{"compound": "[AsO2(C2O4)(OH)]²⁻ in aqueous solution", "system": "distorted tetrahedral, singlet, ligand bound by 1 carboxyl O; ligand, in any protonation state: oxalate", "method": "B3LYP-D4/C-PCM with no outer waters", "distance from the As center to the coordinated carboxyl oxygen [Å]": 1.873, "arsenic–oxo bond distance [Å]": 1.650, "arsenic–hydroxide bond length [Å]": 1.769}